Simulation summary

With r2SCAN with independent particles and HSE06's gap, at long wavelengths, we obtain for Th2S3-type titanium sesquioxide in Pnma, #62 a long-wave birefringence by independent particles of 0.845 and a long-wave refractive index by independent particles of 3.65.